Computed values

With PBEsol, we obtain for triclinic ZnC4H4Se3S [P1, no. 1] (remark: doubtful: two programs disagree under PBEsol) a m_e* of 1.39 m0.